Computed values

LuLiO<sub>2</sub> [I4<sub>1</sub>/amd, #141], +1.5% biaxial strain in the (110) plane
functional: HSE06 hybrid DFT
volume: 12.3 Å³ per atom

RuMg<sub>2</sub>H<sub>6</sub> [Fm-3m, #225], at 12 GPa
functional: r2SCAN meta-GGA
volume: 7.1 Å³ per atom

AlCu<sub>3</sub>Ir<sub>4</sub> [I4/mmm, #139]
functional: vdW-DF2
density of states within about 0.2 eV of the Fermi level: 1.460 states/eV per atom

TiCu<sub>2</sub>Cl<sub>6</sub> [R3, #146]
functional: r²SCAN+D3(BJ)
formation energy: -1.29 eV per atom